Computed values

compound; space group; functional; remark; undoped σ/τ along the least conducting axis at room temperature [×10¹⁸ per Ω m s]; undoped σ/τ along the least conducting axis at 600 K [×10¹⁸ per Ω m s]; undoped σ/τ along the least conducting axis at 900 K [×10¹⁸ per Ω m s]
AlInSe₂; C2/c; r²SCAN + SOC; The undoped crystal's own electrons and holes change the coefficient by 10 μV/K or more up to 10¹⁸ per cm³ at 600 K and up to 10¹⁹ at 900 K, and the second set's often at heavier doping and lower temperature too. Those values, of which some even have their sign reversed, hang on the gap, and on giving electrons and holes the same relaxation time. r2SCAN usually makes a gap too narrow. HSE06 gives these bands a gap of 0.56 eV; 0.00085; 0.082; 0.47